formula & space group & case & functional & remark & result \\
\hline
SrP3 & C2/m & P vacancy, site 4i at 0.33 0 0.34 & HSE06 hybrid DFT & further charges may be stable & donor level (+/0) above Ev 0.94 eV; donor ionization energy (+/0) 0.03 eV \\
AgCu2AsS4 & I-42m & As on Cu's site & r²SCAN with HSE06 band edges & further charges may be stable & transition level (0/2−) above Ev 0.89 eV; transition level (0/2−) below Ec 0.31 eV \\